Calculated properties

Q: What does transition-state theory on optB88-vdW//r2SCAN+rVV10 give for the reaction O-[C5H15N2Si]* + Ru(EtCp)2 → O-Ru(EtCp)* + [C5H15N2Si]EtCp (Ru(EtCp)2 = bis(ethylcyclopentadienyl)ruthenium) at a full inhibitor layer of tris(dimethylamino)(methyl)silane (bound by SiMe(NMe2)3 + H* → SiC5H15N2* + C2H7N; 1.4 per nm²) on amorphous SiO2 with 4.1 OH per nm² (1.45 nm² cell, gas at 10 Pa) (remark: not checked against measurements; from a constrained structure, not a true saddle; one patch of a glass that a learned potential made; the slab has a lower form; with estimated vibrations)?
A: The log10 of the rate constant from the adsorbed state in s⁻¹ at 250 °C is -35.1.